DFT results

compound; symmetry; case; theory; remark; result
GaAlFe2Cr4; Pmmn, no. 59; -3% biaxial strain in the (010) plane, other dimensions held; PET-OMAD-S (machine-learned potential); -; "strain-induced change in total energy 37.34 meV/atom; average in-plane stress (tensile positive) -19.19 GPa"
GaMg2SbN4; Pmn21, no. 31; -; M08-SO; -; theoretical VBM–CBM gap 5.0 eV
SnCd3S2Se2; Pmm2, no. 25; -; optB86b-vdW; -; electronic density of states near the Fermi level (within about 0.2 eV) 0.138 states/eV per atom
NbWMoTe6; Cm; -; r2SCAN+rVV10; -; E_form -0.3 eV per atom
HgK2SiTe4; I-42m, no. 121; -; MVS; -; CBM effective mass 0.38 m0
Sc2MnC2; C2/m; -; LAK; doubtful: it includes the strain energy of another functional's geometry; E_form -0.3 eV per atom
La5BaS8; I-4, no. 82; -; r2SCAN; -; "electronic density of states near the Fermi level (within about 0.4 eV) 0.619 states/eV per atom; Voigt–Reuss–Hill shear modulus 32.77 GPa; Young's modulus (Voigt–Reuss–Hill average) 85.12 GPa; c11 120.8 GPa; c12 45.36 GPa; c13 44.00 GPa"
BiN2F5; Immm; +3% biaxial strain in the (100) plane, other dimensions held; G0W0+BSE; -; "exciton binding energy (lowest direct state) 3.819 eV; energy of the first bright exciton 3.679 eV; index of refraction at 589 nm (excitons included) 1.433"